First-principles data

formula & space group & theory & remark & formation energy [eV/atom] & experiment \\
\hline
Sc2TeS & R3m & PET-OMat-S (machine-learned potential) & - & -1.53 & - \\
Ba5As2OSe & P4/mmm & DFT (PBEsol) & - & -1.57 & - \\
Pb2GeSi & R3m & BEEF-vdW & doubtful: it includes the strain energy of another functional's geometry & 0.40 & - \\
NbK3Se2Te2 & Fmm2 & PBEsol+D3(BJ) & - & -0.86 & - \\
Pb3Ca & Pm-3m & DFT (PBEsol) & - & -0.36 & - \\
Lu6UO12 & R-3 & MACE-MPA-0+D3(BJ) (machine-learned potential) & - & -3.86 & - \\
Al5Pd3Ru3Ge & Cmm2 & PET-OMAD-S (machine-learned potential) & - & -0.77 & - \\
MgCa5Te5S & Cm & BEEF-vdW & doubtful: it includes the strain energy of another functional's geometry & -1.59 & - \\
C22I14 & C2/m & r2SCAN+rVV10 & - & 0.36 & - \\
BiNS2Cl6 & Immm & r2SCAN+D3(BJ) & - & -0.41 & - \\
Pd3Ag2Sb & Cmmm & PET-OMat-S (machine-learned potential) & - & -0.23 & - \\
AlSnF5 & Immm & TM & doubtful: it includes the strain energy of another functional's geometry & -3.01 & - \\
YNi4GaAl2 & R-3m & MACE-MPA-0 (machine-learned potential) & - & -0.52 & - \\
ordered Zr0.5Ti0.5Si0.5Ge0.5 & Pmmm & DFT (r2SCAN) & - & -0.50 & - \\
Sn2Ni2TaY & R3m & DFT (PBEsol) & - & -0.54 & - \\
GeTe & Pmma & r2SCAN+D3(BJ) & - & 0.02 & GeTe (R3m): formation enthalpy -7.8 kcal/mol (298 K) \\
C17H15NS4 & P1 & PBEsol+D3(BJ) & doubtful: it includes the strain energy of another functional's geometry & 0.15 & - \\
Ge5Si5C2 & Cm & DFT (r2SCAN) & - & 0.34 & - \\
CuPt5 & Cmmm & DFT (r2SCAN) & - & -0.10 & - \\
MoTaAsP & Imm2 & DFT (PBEsol) & - & -0.65 & - \\
Rb2SCl4 & I4/mmm & DFT (r2SCAN) & - & -1.34 & - \\
AgCo4Pd & F-43m & DFT (r2SCAN) & - & 0.14 & - \\
Na2H4InO4Br & P4/nmm & hybrid DFT (HSE06) & - & -1.38 & - \\
ordered Ga0.2Al0.8Sb & I-4m2 & hybrid DFT (HSE06) & - & -0.28 & - \\